* Hg4AsP7 [#1]: PBEsol speed of sound (shear waves, polycrystal) 2.154 km/s, ΘD (elastic) 251.5 K